First-principles data

1. Kr [No. 225], at 1.5 GPa: HSE06+D3 m_e* 0.42 mₑ [experimental value: Kr (solid, Fm-3m) at ambient pressure: electron mass 0.5 m_e (from Wannier series of methyl iodide impurity, impurity absorption spectra)]
2. NaCd₂InS₄ [No. 8], on the lattice of AgCd2InS4: HSE06 calculated band gap 2.38 eV
3. BaSrZrTaO₆ [No. 129]: r2SCAN density of states within about 0.4 eV of the Fermi energy 0.197 states/eV per atom
4. Ag₃GeF₇ [No. 160], -1.5% uniaxial strain along [11-20]: SevenNet-l3i5 (machine-learned potential) ΔE vs. the undeformed cell 0.315 meV per atom, tension-positive uniaxial stress -0.509 GPa
5. TaW₂SiGe [No. 26]: r2SCAN average volume per atom 15.3 Å³/atom
6. VMoCu₁₄ [No. 44]: PET-OMat-S (machine-learned potential) (remark: without LO-TO splitting) highest optical phonon frequency at Γ 254 1/cm
7. Co₂ScO₆ [No. 162]: r2SCAN average volume per atom 9.9 Å³/atom
8. MnFe4Co4Ni [P4mm], +3% uniaxial strain along [110]: r2SCAN density of states within about 0.2 eV of the Fermi energy 0.864 states/eV per atom, spin polarisation of the electronic states near the Fermi level -60.08 %, highest spin moment of any atom 3.145 μ_B
9. CuAlOSe [No. 129], at 1 GPa: r2SCAN+rVV10 density of states within about 0.2 eV of the Fermi energy 0.196 states/eV per atom
10. Ga4AlP2As3 [Imm2]: AK13 calculated band gap 2.06 eV
11. 3C-Ag: PET-OMat-S (machine-learned potential) bulk modulus 87 GPa [experimental value: bulk modulus 100 GPa (fcc)]
12. Rb2BaSiSe4 [I-42m]: rSCAN (remark: doubtful) orientationally averaged effective hole mass (harmonic average) 1.521 mₑ
13. Na₂TlNbO₄ [No. 121], +2% biaxial strain in the (110) plane, other dimensions held: LDA orientationally averaged effective hole mass (harmonic average) 2.124 mₑ, ΔE vs. the undeformed cell 4.024 meV per atom, direction-averaged in-plane stress σ_ip (positive for tension) 1.982 GPa
14. Mg₄Rh₂PtAu [No. 166], +0.5% biaxial strain in the (0001) plane: MS0 density of states within about 0.2 eV of the Fermi energy 0.148 states/eV per atom
15. V₂O₅ [No. 62]: r2SCAN 50th-percentile optical transition energy 5.861 eV
16. W₂MoS₄Te₂ [No. 156]: PBEsol+DMFT maximum PM-phase persistent d-shell moment 0.055 μ_B, maximum equal-time d-shell moment 1.763 μ_B, quasiparticle mass enhancement 1.010